{"compound": "LaSnO", "space_group": "P4/nmm", "system": "temperature: 300, mass of: O, mass: 128.0", "method": "Boltzmann equation in r²SCAN, with O's mass set to 128", "remark": "without scattering by electrons; metallic, and in good metals electrons carry most of the heat; the lattice part leaves out scattering by electrons, so may be too high", "r2SCAN Boltzmann-transport lattice thermal conductivity κ_lat at 300 K, averaged over x, y and z, with the mass of one element artificially changed [W m⁻¹ K⁻¹]": 2.58, "lattice thermal conductivity along the most conductive direction at 300 K (BTE, r2SCAN, atomic mass of one element changed) [W m⁻¹ K⁻¹]": 3.47, "smallest principal component of the lattice thermal conductivity tensor at 300 K from the Boltzmann transport equation with r²SCAN and a modified mass for one element [W m⁻¹ K⁻¹]": 0.80, "r2SCAN-BTE phonon thermal conductivity anisotropy factor (highest/lowest direction) at 300 K after changing the atomic mass of one element": 4.32, "isotopically pure average lattice thermal conductivity at 300 K (r2SCAN, BTE, one element's mass changed) [W m⁻¹ K⁻¹]": 2.59, "a-axis lattice thermal conductivity κ_lat at 300 K with mass substitution on one element (r2SCAN, phonon BTE) [W m⁻¹ K⁻¹]": 3.47}
{"compound": "monoclinic Be₂Si₂As₃P", "space_group": "C2", "system": "temperature: 300, mass of: Si, mass: 72.6", "method": "Boltzmann equation in r²SCAN, with Si's mass set to 72.6", "r2SCAN Boltzmann-transport lattice thermal conductivity κ_lat at 300 K, averaged over x, y and z, with the mass of one element artificially changed [W m⁻¹ K⁻¹]": 54.02, "lattice thermal conductivity along the most conductive direction at 300 K (BTE, r2SCAN, atomic mass of one element changed) [W m⁻¹ K⁻¹]": 55.53, "smallest principal component of the lattice thermal conductivity tensor at 300 K from the Boltzmann transport equation with r²SCAN and a modified mass for one element [W m⁻¹ K⁻¹]": 53.04, "r2SCAN-BTE phonon thermal conductivity anisotropy factor (highest/lowest direction) at 300 K after changing the atomic mass of one element": 1.05, "isotopically pure average lattice thermal conductivity at 300 K (r2SCAN, BTE, one element's mass changed) [W m⁻¹ K⁻¹]": 55.81, "mean phonon Γ/ω at 300 K (r2SCAN BTE, atomic mass of one species altered) [%]": 0.28}
{"compound": "Mg3CdSe4", "space_group": "P-43m", "system": "temperature: 300, grain: 20, mass of: Mg, mass: 112.4", "method": "Boltzmann equation in r²SCAN+rVV10, with Mg's mass set to 112.4", "r2SCAN Boltzmann-transport lattice thermal conductivity κ_lat at 300 K, averaged over x, y and z, with the mass of one element artificially changed [W m⁻¹ K⁻¹]": 10.28, "lattice thermal conductivity along the most conductive direction at 300 K (BTE, r2SCAN, atomic mass of one element changed) [W m⁻¹ K⁻¹]": 10.28, "smallest principal component of the lattice thermal conductivity tensor at 300 K from the Boltzmann transport equation with r²SCAN and a modified mass for one element [W m⁻¹ K⁻¹]": 10.28, "r2SCAN-BTE phonon thermal conductivity anisotropy factor (highest/lowest direction) at 300 K after changing the atomic mass of one element": 1.00, "isotopically pure average lattice thermal conductivity at 300 K (r2SCAN, BTE, one element's mass changed) [W m⁻¹ K⁻¹]": 10.68, "mean phonon Γ/ω at 300 K (r2SCAN BTE, atomic mass of one species altered) [%]": 1.64}
{"compound": "orthorhombic Mg₂Cd₃TeS₄", "space_group": "Cmc2₁", "system": "temperature: 300, grain: 20, mass of: Mg, mass: 112.4", "method": "Boltzmann equation in r²SCAN, with Mg's mass set to 112.4", "r2SCAN Boltzmann-transport lattice thermal conductivity κ_lat at 300 K, averaged over x, y and z, with the mass of one element artificially changed [W m⁻¹ K⁻¹]": 4.23, "lattice thermal conductivity along the most conductive direction at 300 K (BTE, r2SCAN, atomic mass of one element changed) [W m⁻¹ K⁻¹]": 5.03, "smallest principal component of the lattice thermal conductivity tensor at 300 K from the Boltzmann transport equation with r²SCAN and a modified mass for one element [W m⁻¹ K⁻¹]": 3.51, "r2SCAN-BTE phonon thermal conductivity anisotropy factor (highest/lowest direction) at 300 K after changing the atomic mass of one element": 1.43, "isotopically pure average lattice thermal conductivity at 300 K (r2SCAN, BTE, one element's mass changed) [W m⁻¹ K⁻¹]": 4.41, "mean phonon Γ/ω at 300 K (r2SCAN BTE, atomic mass of one species altered) [%]": 1.12}
{"compound": "ZnGa4Sb4Te", "space_group": "R3m", "system": "temperature: 300, grain: 20, mass of: Zn, mass: 200.6", "method": "Boltzmann equation in r²SCAN+rVV10, with Zn's mass set to 200.6", "r2SCAN Boltzmann-transport lattice thermal conductivity κ_lat at 300 K, averaged over x, y and z, with the mass of one element artificially changed [W m⁻¹ K⁻¹]": 10.40, "lattice thermal conductivity along the most conductive direction at 300 K (BTE, r2SCAN, atomic mass of one element changed) [W m⁻¹ K⁻¹]": 12.56, "smallest principal component of the lattice thermal conductivity tensor at 300 K from the Boltzmann transport equation with r²SCAN and a modified mass for one element [W m⁻¹ K⁻¹]": 6.07, "r2SCAN-BTE phonon thermal conductivity anisotropy factor (highest/lowest direction) at 300 K after changing the atomic mass of one element": 2.07, "isotopically pure average lattice thermal conductivity at 300 K (r2SCAN, BTE, one element's mass changed) [W m⁻¹ K⁻¹]": 10.76, "mean phonon Γ/ω at 300 K (r2SCAN BTE, atomic mass of one species altered) [%]": 0.72}
{"compound": "BiNiO(AsO4)", "space_group": "P-1", "system": "temperature: 300, mass of: Bi, mass: 59.0", "method": "Boltzmann equation in r²SCAN, with Bi's mass set to 59", "remark": "without scattering by spins", "r2SCAN Boltzmann-transport lattice thermal conductivity κ_lat at 300 K, averaged over x, y and z, with the mass of one element artificially changed [W m⁻¹ K⁻¹]": 5.97, "lattice thermal conductivity along the most conductive direction at 300 K (BTE, r2SCAN, atomic mass of one element changed) [W m⁻¹ K⁻¹]": 7.08, "smallest principal component of the lattice thermal conductivity tensor at 300 K from the Boltzmann transport equation with r²SCAN and a modified mass for one element [W m⁻¹ K⁻¹]": 4.54, "r2SCAN-BTE phonon thermal conductivity anisotropy factor (highest/lowest direction) at 300 K after changing the atomic mass of one element": 1.56, "isotopically pure average lattice thermal conductivity at 300 K (r2SCAN, BTE, one element's mass changed) [W m⁻¹ K⁻¹]": 5.98, "a-axis lattice thermal conductivity κ_lat at 300 K with mass substitution on one element (r2SCAN, phonon BTE) [W m⁻¹ K⁻¹]": 6.75}
{"compound": "trigonal Ba₂MgH₆", "space_group": "P3̄m1", "system": "temperature: 300, mass of: H, mass: 16.0", "method": "Boltzmann equation in r²SCAN, with H's mass set to 16", "r2SCAN Boltzmann-transport lattice thermal conductivity κ_lat at 300 K, averaged over x, y and z, with the mass of one element artificially changed [W m⁻¹ K⁻¹]": 2.24, "lattice thermal conductivity along the most conductive direction at 300 K (BTE, r2SCAN, atomic mass of one element changed) [W m⁻¹ K⁻¹]": 2.55, "smallest principal component of the lattice thermal conductivity tensor at 300 K from the Boltzmann transport equation with r²SCAN and a modified mass for one element [W m⁻¹ K⁻¹]": 2.09, "r2SCAN-BTE phonon thermal conductivity anisotropy factor (highest/lowest direction) at 300 K after changing the atomic mass of one element": 1.22, "isotopically pure average lattice thermal conductivity at 300 K (r2SCAN, BTE, one element's mass changed) [W m⁻¹ K⁻¹]": 2.25, "mean phonon Γ/ω at 300 K (r2SCAN BTE, atomic mass of one species altered) [%]": 3.19}
{"compound": "triclinic Al₂Sn₄O₁₁", "space_group": "P1̄", "system": "temperature: 300, mass of: Sn, mass: 28.1", "method": "Boltzmann equation in r²SCAN+rVV10, with Sn's mass set to 28.1", "r2SCAN Boltzmann-transport lattice thermal conductivity κ_lat at 300 K, averaged over x, y and z, with the mass of one element artificially changed [W m⁻¹ K⁻¹]": 20.72, "lattice thermal conductivity along the most conductive direction at 300 K (BTE, r2SCAN, atomic mass of one element changed) [W m⁻¹ K⁻¹]": 24.93, "smallest principal component of the lattice thermal conductivity tensor at 300 K from the Boltzmann transport equation with r²SCAN and a modified mass for one element [W m⁻¹ K⁻¹]": 17.34, "r2SCAN-BTE phonon thermal conductivity anisotropy factor (highest/lowest direction) at 300 K after changing the atomic mass of one element": 1.44, "isotopically pure average lattice thermal conductivity at 300 K (r2SCAN, BTE, one element's mass changed) [W m⁻¹ K⁻¹]": 20.85, "mean phonon Γ/ω at 300 K (r2SCAN BTE, atomic mass of one species altered) [%]": 0.80}
{"compound": "monoclinic Ca₃WO₆ (tricalcium tungstate)", "space_group": "P2₁/c", "system": "temperature: 300, mass of: W, mass: 96.0", "method": "Boltzmann equation in r²SCAN, with W's mass set to 96", "r2SCAN Boltzmann-transport lattice thermal conductivity κ_lat at 300 K, averaged over x, y and z, with the mass of one element artificially changed [W m⁻¹ K⁻¹]": 2.47, "lattice thermal conductivity along the most conductive direction at 300 K (BTE, r2SCAN, atomic mass of one element changed) [W m⁻¹ K⁻¹]": 2.60, "smallest principal component of the lattice thermal conductivity tensor at 300 K from the Boltzmann transport equation with r²SCAN and a modified mass for one element [W m⁻¹ K⁻¹]": 2.24, "r2SCAN-BTE phonon thermal conductivity anisotropy factor (highest/lowest direction) at 300 K after changing the atomic mass of one element": 1.16, "isotopically pure average lattice thermal conductivity at 300 K (r2SCAN, BTE, one element's mass changed) [W m⁻¹ K⁻¹]": 2.47, "mean phonon Γ/ω at 300 K (r2SCAN BTE, atomic mass of one species altered) [%]": 4.20}
{"compound": "Ba8P5Br", "space_group": "I-4", "system": "temperature: 300, mass of: Br, mass: 16.0", "method": "Boltzmann equation in r²SCAN+rVV10, with Br's mass set to 16", "r2SCAN Boltzmann-transport lattice thermal conductivity κ_lat at 300 K, averaged over x, y and z, with the mass of one element artificially changed [W m⁻¹ K⁻¹]": 1.37, "lattice thermal conductivity along the most conductive direction at 300 K (BTE, r2SCAN, atomic mass of one element changed) [W m⁻¹ K⁻¹]": 1.44, "smallest principal component of the lattice thermal conductivity tensor at 300 K from the Boltzmann transport equation with r²SCAN and a modified mass for one element [W m⁻¹ K⁻¹]": 1.34, "r2SCAN-BTE phonon thermal conductivity anisotropy factor (highest/lowest direction) at 300 K after changing the atomic mass of one element": 1.08, "isotopically pure average lattice thermal conductivity at 300 K (r2SCAN, BTE, one element's mass changed) [W m⁻¹ K⁻¹]": 1.37, "mean phonon Γ/ω at 300 K (r2SCAN BTE, atomic mass of one species altered) [%]": 3.18}
{"compound": "cubic spinel zinc indate", "system": "temperature: 300, mass of: Zn, mass: 107.7", "method": "Boltzmann equation in r²SCAN, with Zn's mass set to 107.7", "r2SCAN Boltzmann-transport lattice thermal conductivity κ_lat at 300 K, averaged over x, y and z, with the mass of one element artificially changed [W m⁻¹ K⁻¹]": 15.86, "lattice thermal conductivity along the most conductive direction at 300 K (BTE, r2SCAN, atomic mass of one element changed) [W m⁻¹ K⁻¹]": 15.86, "smallest principal component of the lattice thermal conductivity tensor at 300 K from the Boltzmann transport equation with r²SCAN and a modified mass for one element [W m⁻¹ K⁻¹]": 15.86, "r2SCAN-BTE phonon thermal conductivity anisotropy factor (highest/lowest direction) at 300 K after changing the atomic mass of one element": 1.00, "isotopically pure average lattice thermal conductivity at 300 K (r2SCAN, BTE, one element's mass changed) [W m⁻¹ K⁻¹]": 16.07, "mean phonon Γ/ω at 300 K (r2SCAN BTE, atomic mass of one species altered) [%]": 1.57}
{"compound": "orthorhombic SrPd₃O₆", "space_group": "Cmmm", "system": "temperature: 300, mass of: Sr, mass: 300.0", "method": "Boltzmann equation in r²SCAN, with Sr's mass set to 300", "remark": "without scattering by electrons", "r2SCAN Boltzmann-transport lattice thermal conductivity κ_lat at 300 K, averaged over x, y and z, with the mass of one element artificially changed [W m⁻¹ K⁻¹]": 29.57, "lattice thermal conductivity along the most conductive direction at 300 K (BTE, r2SCAN, atomic mass of one element changed) [W m⁻¹ K⁻¹]": 36.91, "smallest principal component of the lattice thermal conductivity tensor at 300 K from the Boltzmann transport equation with r²SCAN and a modified mass for one element [W m⁻¹ K⁻¹]": 25.13, "r2SCAN-BTE phonon thermal conductivity anisotropy factor (highest/lowest direction) at 300 K after changing the atomic mass of one element": 1.47, "isotopically pure average lattice thermal conductivity at 300 K (r2SCAN, BTE, one element's mass changed) [W m⁻¹ K⁻¹]": 31.24, "a-axis lattice thermal conductivity κ_lat at 300 K with mass substitution on one element (r2SCAN, phonon BTE) [W m⁻¹ K⁻¹]": 26.68}
{"compound": "tetragonal ZnIn₂SnP₄", "space_group": "I4̄2m", "system": "temperature: 300, mass of: In, mass: 69.7", "method": "Boltzmann equation in r²SCAN, with In's mass set to 69.7", "r2SCAN Boltzmann-transport lattice thermal conductivity κ_lat at 300 K, averaged over x, y and z, with the mass of one element artificially changed [W m⁻¹ K⁻¹]": 38.47, "lattice thermal conductivity along the most conductive direction at 300 K (BTE, r2SCAN, atomic mass of one element changed) [W m⁻¹ K⁻¹]": 38.92, "smallest principal component of the lattice thermal conductivity tensor at 300 K from the Boltzmann transport equation with r²SCAN and a modified mass for one element [W m⁻¹ K⁻¹]": 38.24, "r2SCAN-BTE phonon thermal conductivity anisotropy factor (highest/lowest direction) at 300 K after changing the atomic mass of one element": 1.02, "isotopically pure average lattice thermal conductivity at 300 K (r2SCAN, BTE, one element's mass changed) [W m⁻¹ K⁻¹]": 41.86, "mean phonon Γ/ω at 300 K (r2SCAN BTE, atomic mass of one species altered) [%]": 0.42}
{"compound": "chalcopyrite cadmium tin diphosphide", "system": "temperature: 300, mass of: P, mass: 74.9", "method": "Boltzmann equation in r²SCAN+rVV10, with P's mass set to 74.9", "r2SCAN Boltzmann-transport lattice thermal conductivity κ_lat at 300 K, averaged over x, y and z, with the mass of one element artificially changed [W m⁻¹ K⁻¹]": 12.26, "lattice thermal conductivity along the most conductive direction at 300 K (BTE, r2SCAN, atomic mass of one element changed) [W m⁻¹ K⁻¹]": 12.45, "smallest principal component of the lattice thermal conductivity tensor at 300 K from the Boltzmann transport equation with r²SCAN and a modified mass for one element [W m⁻¹ K⁻¹]": 12.16, "r2SCAN-BTE phonon thermal conductivity anisotropy factor (highest/lowest direction) at 300 K after changing the atomic mass of one element": 1.02, "isotopically pure average lattice thermal conductivity at 300 K (r2SCAN, BTE, one element's mass changed) [W m⁻¹ K⁻¹]": 12.44, "mean phonon Γ/ω at 300 K (r2SCAN BTE, atomic mass of one species altered) [%]": 1.23}
{"compound": "rhombohedral RhBO₃", "space_group": "R3̄c", "system": "temperature: 300, mass of: Rh, mass: 27.0", "method": "Boltzmann equation in r²SCAN, with Rh's mass set to 27", "r2SCAN Boltzmann-transport lattice thermal conductivity κ_lat at 300 K, averaged over x, y and z, with the mass of one element artificially changed [W m⁻¹ K⁻¹]": 72.13, "lattice thermal conductivity along the most conductive direction at 300 K (BTE, r2SCAN, atomic mass of one element changed) [W m⁻¹ K⁻¹]": 75.47, "smallest principal component of the lattice thermal conductivity tensor at 300 K from the Boltzmann transport equation with r²SCAN and a modified mass for one element [W m⁻¹ K⁻¹]": 70.46, "r2SCAN-BTE phonon thermal conductivity anisotropy factor (highest/lowest direction) at 300 K after changing the atomic mass of one element": 1.07, "isotopically pure average lattice thermal conductivity at 300 K (r2SCAN, BTE, one element's mass changed) [W m⁻¹ K⁻¹]": 73.44, "mean phonon Γ/ω at 300 K (r2SCAN BTE, atomic mass of one species altered) [%]": 0.30}
{"compound": "trigonal SrZrTeO₆", "space_group": "P312", "system": "temperature: 300, grain: 20, mass of: Sr, mass: 24.3", "method": "Boltzmann equation in r²SCAN, with Sr's mass set to 24.3", "r2SCAN Boltzmann-transport lattice thermal conductivity κ_lat at 300 K, averaged over x, y and z, with the mass of one element artificially changed [W m⁻¹ K⁻¹]": 6.08, "lattice thermal conductivity along the most conductive direction at 300 K (BTE, r2SCAN, atomic mass of one element changed) [W m⁻¹ K⁻¹]": 7.29, "smallest principal component of the lattice thermal conductivity tensor at 300 K from the Boltzmann transport equation with r²SCAN and a modified mass for one element [W m⁻¹ K⁻¹]": 3.68, "r2SCAN-BTE phonon thermal conductivity anisotropy factor (highest/lowest direction) at 300 K after changing the atomic mass of one element": 1.98, "isotopically pure average lattice thermal conductivity at 300 K (r2SCAN, BTE, one element's mass changed) [W m⁻¹ K⁻¹]": 6.14, "mean phonon Γ/ω at 300 K (r2SCAN BTE, atomic mass of one species altered) [%]": 1.71}
{"compound": "tetragonal CdBeSe₂", "space_group": "I4̄2d", "system": "temperature: 300, mass of: Cd, mass: 200.6", "method": "Boltzmann equation in r²SCAN, with Cd's mass set to 200.6", "r2SCAN Boltzmann-transport lattice thermal conductivity κ_lat at 300 K, averaged over x, y and z, with the mass of one element artificially changed [W m⁻¹ K⁻¹]": 5.42, "lattice thermal conductivity along the most conductive direction at 300 K (BTE, r2SCAN, atomic mass of one element changed) [W m⁻¹ K⁻¹]": 5.74, "smallest principal component of the lattice thermal conductivity tensor at 300 K from the Boltzmann transport equation with r²SCAN and a modified mass for one element [W m⁻¹ K⁻¹]": 4.80, "r2SCAN-BTE phonon thermal conductivity anisotropy factor (highest/lowest direction) at 300 K after changing the atomic mass of one element": 1.20, "isotopically pure average lattice thermal conductivity at 300 K (r2SCAN, BTE, one element's mass changed) [W m⁻¹ K⁻¹]": 5.56, "mean phonon Γ/ω at 300 K (r2SCAN BTE, atomic mass of one species altered) [%]": 1.16}
{"compound": "orthorhombic La₄O₄Se₂S", "space_group": "Amm2", "system": "temperature: 300, mass of: Se, mass: 32.1", "method": "Boltzmann equation in r²SCAN, with Se's mass set to 32.1", "r2SCAN Boltzmann-transport lattice thermal conductivity κ_lat at 300 K, averaged over x, y and z, with the mass of one element artificially changed [W m⁻¹ K⁻¹]": 4.63, "lattice thermal conductivity along the most conductive direction at 300 K (BTE, r2SCAN, atomic mass of one element changed) [W m⁻¹ K⁻¹]": 6.40, "smallest principal component of the lattice thermal conductivity tensor at 300 K from the Boltzmann transport equation with r²SCAN and a modified mass for one element [W m⁻¹ K⁻¹]": 2.69, "r2SCAN-BTE phonon thermal conductivity anisotropy factor (highest/lowest direction) at 300 K after changing the atomic mass of one element": 2.38, "isotopically pure average lattice thermal conductivity at 300 K (r2SCAN, BTE, one element's mass changed) [W m⁻¹ K⁻¹]": 4.65, "mean phonon Γ/ω at 300 K (r2SCAN BTE, atomic mass of one species altered) [%]": 2.01}
{"compound": "trigonal Mg₄CdSe₅", "space_group": "P3m1", "system": "temperature: 300, mass of: Cd, mass: 24.3", "method": "Boltzmann equation in r²SCAN, with Cd's mass set to 24.3", "r2SCAN Boltzmann-transport lattice thermal conductivity κ_lat at 300 K, averaged over x, y and z, with the mass of one element artificially changed [W m⁻¹ K⁻¹]": 13.90, "lattice thermal conductivity along the most conductive direction at 300 K (BTE, r2SCAN, atomic mass of one element changed) [W m⁻¹ K⁻¹]": 15.13, "smallest principal component of the lattice thermal conductivity tensor at 300 K from the Boltzmann transport equation with r²SCAN and a modified mass for one element [W m⁻¹ K⁻¹]": 11.45, "r2SCAN-BTE phonon thermal conductivity anisotropy factor (highest/lowest direction) at 300 K after changing the atomic mass of one element": 1.32, "isotopically pure average lattice thermal conductivity at 300 K (r2SCAN, BTE, one element's mass changed) [W m⁻¹ K⁻¹]": 14.82, "mean phonon Γ/ω at 300 K (r2SCAN BTE, atomic mass of one species altered) [%]": 0.92}
{"compound": "tetragonal CuHg₂AlTe₄", "space_group": "I4̄", "system": "temperature: 300, mass of: Hg, mass: 112.4", "method": "Boltzmann equation in r²SCAN+rVV10, with Hg's mass set to 112.4", "r2SCAN Boltzmann-transport lattice thermal conductivity κ_lat at 300 K, averaged over x, y and z, with the mass of one element artificially changed [W m⁻¹ K⁻¹]": 1.64, "lattice thermal conductivity along the most conductive direction at 300 K (BTE, r2SCAN, atomic mass of one element changed) [W m⁻¹ K⁻¹]": 1.66, "smallest principal component of the lattice thermal conductivity tensor at 300 K from the Boltzmann transport equation with r²SCAN and a modified mass for one element [W m⁻¹ K⁻¹]": 1.62, "r2SCAN-BTE phonon thermal conductivity anisotropy factor (highest/lowest direction) at 300 K after changing the atomic mass of one element": 1.02, "isotopically pure average lattice thermal conductivity at 300 K (r2SCAN, BTE, one element's mass changed) [W m⁻¹ K⁻¹]": 1.65, "mean phonon Γ/ω at 300 K (r2SCAN BTE, atomic mass of one species altered) [%]": 3.58}
{"compound": "orthorhombic Mg₃CdO₄", "space_group": "Pmn2₁", "system": "temperature: 300, mass of: Cd, mass: 200.6", "method": "Boltzmann equation in r²SCAN, with Cd's mass set to 200.6", "r2SCAN Boltzmann-transport lattice thermal conductivity κ_lat at 300 K, averaged over x, y and z, with the mass of one element artificially changed [W m⁻¹ K⁻¹]": 19.87, "lattice thermal conductivity along the most conductive direction at 300 K (BTE, r2SCAN, atomic mass of one element changed) [W m⁻¹ K⁻¹]": 23.85, "smallest principal component of the lattice thermal conductivity tensor at 300 K from the Boltzmann transport equation with r²SCAN and a modified mass for one element [W m⁻¹ K⁻¹]": 16.32, "r2SCAN-BTE phonon thermal conductivity anisotropy factor (highest/lowest direction) at 300 K after changing the atomic mass of one element": 1.46, "isotopically pure average lattice thermal conductivity at 300 K (r2SCAN, BTE, one element's mass changed) [W m⁻¹ K⁻¹]": 21.11, "mean phonon Γ/ω at 300 K (r2SCAN BTE, atomic mass of one species altered) [%]": 0.76}
{"compound": "trigonal GaGeO₃", "space_group": "P3̄1m", "system": "temperature: 300, mass of: Ge, mass: 28.1", "method": "Boltzmann equation in r²SCAN, with Ge's mass set to 28.1", "r2SCAN Boltzmann-transport lattice thermal conductivity κ_lat at 300 K, averaged over x, y and z, with the mass of one element artificially changed [W m⁻¹ K⁻¹]": 27.38, "lattice thermal conductivity along the most conductive direction at 300 K (BTE, r2SCAN, atomic mass of one element changed) [W m⁻¹ K⁻¹]": 30.06, "smallest principal component of the lattice thermal conductivity tensor at 300 K from the Boltzmann transport equation with r²SCAN and a modified mass for one element [W m⁻¹ K⁻¹]": 22.02, "r2SCAN-BTE phonon thermal conductivity anisotropy factor (highest/lowest direction) at 300 K after changing the atomic mass of one element": 1.37, "isotopically pure average lattice thermal conductivity at 300 K (r2SCAN, BTE, one element's mass changed) [W m⁻¹ K⁻¹]": 27.70, "mean phonon Γ/ω at 300 K (r2SCAN BTE, atomic mass of one species altered) [%]": 1.14}
{"compound": "cubic InAl₇Sb₈", "space_group": "F4̄3m", "system": "temperature: 300, mass of: Sb, mass: 74.9", "method": "Boltzmann equation in r²SCAN+rVV10, with Sb's mass set to 74.9", "r2SCAN Boltzmann-transport lattice thermal conductivity κ_lat at 300 K, averaged over x, y and z, with the mass of one element artificially changed [W m⁻¹ K⁻¹]": 27.78, "lattice thermal conductivity along the most conductive direction at 300 K (BTE, r2SCAN, atomic mass of one element changed) [W m⁻¹ K⁻¹]": 27.78, "smallest principal component of the lattice thermal conductivity tensor at 300 K from the Boltzmann transport equation with r²SCAN and a modified mass for one element [W m⁻¹ K⁻¹]": 27.78, "r2SCAN-BTE phonon thermal conductivity anisotropy factor (highest/lowest direction) at 300 K after changing the atomic mass of one element": 1.00, "isotopically pure average lattice thermal conductivity at 300 K (r2SCAN, BTE, one element's mass changed) [W m⁻¹ K⁻¹]": 28.17, "mean phonon Γ/ω at 300 K (r2SCAN BTE, atomic mass of one species altered) [%]": 0.33}
{"compound": "orthorhombic Cd₃MnTe₄", "space_group": "Pmm2", "system": "temperature: 300, mass of: Cd, mass: 24.3", "method": "Boltzmann equation in r²SCAN, with Cd's mass set to 24.3", "remark": "without scattering by spins", "r2SCAN Boltzmann-transport lattice thermal conductivity κ_lat at 300 K, averaged over x, y and z, with the mass of one element artificially changed [W m⁻¹ K⁻¹]": 8.64, "lattice thermal conductivity along the most conductive direction at 300 K (BTE, r2SCAN, atomic mass of one element changed) [W m⁻¹ K⁻¹]": 8.81, "smallest principal component of the lattice thermal conductivity tensor at 300 K from the Boltzmann transport equation with r²SCAN and a modified mass for one element [W m⁻¹ K⁻¹]": 8.34, "r2SCAN-BTE phonon thermal conductivity anisotropy factor (highest/lowest direction) at 300 K after changing the atomic mass of one element": 1.06, "isotopically pure average lattice thermal conductivity at 300 K (r2SCAN, BTE, one element's mass changed) [W m⁻¹ K⁻¹]": 8.81, "a-axis lattice thermal conductivity κ_lat at 300 K with mass substitution on one element (r2SCAN, phonon BTE) [W m⁻¹ K⁻¹]": 8.81}